Task: estimate the r2SCAN+D3(BJ)-ATM result for a substitutional Ga impurity at the Zn site (GaZn) (site 2 of 2) in CdHgZnS3 [Pmm2] (sublattice concentration 1/4).
Answer: substitution energy 1.03 eV

Task: estimate the r2SCAN result for Te substituting for I (site 2 of 2) in a sheet of Bi2SSeI2 (1 in 12).
Answer: substitution energy 1.77 eV

Q: What does PBEsol give for a substitutional Ni impurity at the Pt site (NiPt) (next to 6 Y) in Y6Pt13Ga4 [Im-3m] (sublattice concentration 1/26)?
A: The substitution energy is 1.85 eV.

Task: estimate the r2SCAN+D3(BJ) result for a substitutional Mg impurity at the Ta site (MgTa) in 2H-TaS2 [P63/mmc] (sublattice concentration 1/8).
Answer: substitution energy 2.06 eV

Task: estimate the SevenNet-0 (machine-learned potential) result for a substitutional In impurity at the Sn site (InSn) in NiCuSn2 [P-3m1] (sublattice concentration 1/18).
Answer: substitution energy 0.13 eV

Task: estimate the SevenNet-l3i5 (machine-learned potential) result for a substitutional Zn impurity at the Ga site (ZnGa) in Nb3GaC2 [P63/mmc] (sublattice concentration 1/8).
Answer: substitution energy 0.48 eV

Task: estimate the r2SCAN+rVV10 result for a substitutional In impurity at the Cd site (InCd) in PbCdI4 [C2/m] (sublattice concentration 1/6).
Answer: substitution energy 0.69 eV

Task: estimate the r2SCAN+rVV10 result for a substitutional Cr impurity at the Zn site (CrZn) in ZnTe [P6422] (sublattice concentration 1/12).
Answer: substitution energy 0.68 eV

Q: What does HSE06 give for a substitutional Si impurity at the As site (SiAs) in Al4N2PAs [P3m1] (sublattice concentration 1/4) (remark: doubtful: it includes the strain energy of another functional's geometry)?
A: The substitution energy is 1.61 eV.

Q: What does PET-OMAD-S (machine-learned potential) give for a substitutional I impurity at the Se site (ISe) (site 2 of 3) in Pb7S4Se3 [P1] (sublattice concentration 1/6)?
A: The substitution energy is 0.75 eV.

Q: What does MACE-MPA-0 (machine-learned potential) give for Au substituting for Ru in Ta3Ru [P4/mmm] (1 in 8)?
A: The substitution energy is 1.48 eV.

Q: What does PBEsol give for a substitutional Al impurity at the In site (AlIn) (site 1 of 2) in In2SnS5 [P1] (sublattice concentration 1/8)?
A: The substitution energy is -1.21 eV.